Computed values

DFT-r2SCAN predicts that the (110) ScNiSn surface in No. 216 (6.5 Å thick film) has a mean density of states in a window of roughly ±0.2 eV centred on E$_F$ of 0.897 states/eV per atom. DFT (LDA) gives a (10-10) film of Sr2Zn6Ga3 (about 13 Å thick (on the ordered crystal's own axes), with In for the outermost Ga) a mean density of states in a window of roughly ±0.2 eV centred on E$_F$ of 0.393 states/eV per atom. rev-vdW-DF2 gives the (101) Sc$_2$Ge surface in No. 129 (10.6 Å thick film) a mean density of states in a window of roughly ±0.2 eV centred on E$_F$ of 1.396 states/eV per atom. N12 predicts that the (100) SrZn$_2$GeSi surface in No. 107 (8.7 Å thick film) (remark: doubtful) has a mean density of states in a window of roughly ±0.2 eV centred on E$_F$ of 0.309 states/eV per atom. DFT-PBEsol gives the (111) L12 UIr$_3$ surface (4.6 Å thick film) a mean density of states in a window of roughly ±0.2 eV centred on E$_F$ of 1.702 states/eV per atom. DFT-HSE06 predicts that the (001) V$_2$Rh$_3$ surface in No. 71 (13.7 Å thick film) has a mean density of states in a window of roughly ±0.2 eV centred on E$_F$ of 0.671 states/eV per atom. rev-vdW-DF2 gives Rh$_2$InSn in No. 139 a mean density of states in a window of roughly ±0.2 eV centred on E$_F$ of 0.497 states/eV per atom and a Fermi-surface average of v$_F$ of 4.844 10⁵ m/s. DFT-r2SCAN predicts that the (001) surface of AgAl in P21/m (13.3 Å film) (remark: doubtful) has a mean density of states in a window of roughly ±0.2 eV centred on E$_F$ of 0.246 states/eV per atom. HISS predicts that TiTaMo$_2$ in No. 99 has a mean density of states in a window of roughly ±0.2 eV centred on E$_F$ of 0.802 states/eV per atom and a Fermi-surface average of v$_F$ of 5.058 10⁵ m/s. WC predicts that the (100) Ag$_4$ZnIn$_2$ surface in No. 12 (11.9 Å thick film) (remark: doubtful) has a mean density of states in a window of roughly ±0.2 eV centred on E$_F$ of 0.422 states/eV per atom. BEEF-vdW gives Ta3Mn in P4/mmm a mean density of states in a window of roughly ±0.2 eV centred on E$_F$ of 0.644 states/eV per atom and a Fermi-surface average of v$_F$ of 5.616 10⁵ m/s. DFT-HSE06 predicts that the (100) VCr$_8$ surface in No. 139 (12.7 Å thick film) (remark: doubtful: a missing or small moment may come from starting with too little spin, or none) has a mean density of states in a window of roughly ±0.2 eV centred on E$_F$ of 0.540 states/eV per atom. DFT-r2SCAN predicts that the (101) CaLaCo$_4$P$_4$ surface in No. 123 (14.2 Å thick film) has a mean density of states in a window of roughly ±0.2 eV centred on E$_F$ of 0.486 states/eV per atom, a spin polarisation near the Fermi level of 12.90 % and a largest local spin magnetic moment μ$_{spin}$ of 0.830 Bohr magnetons. DFT-r2SCAN predicts that MgZrSb in No. 129 has a mean density of states in a window of roughly ±0.2 eV centred on E$_F$ of 0.287 states/eV per atom. SCAN+rVV10 predicts that MgCoGe in No. 129 has a mean density of states in a window of roughly ±0.2 eV centred on E$_F$ of 0.429 states/eV per atom. DFT-HSE06 gives the (100) surface of La4Sn2O in I4/mmm (7.2 Å film) a mean density of states in a window of roughly ±0.2 eV centred on E$_F$ of 0.963 states/eV per atom.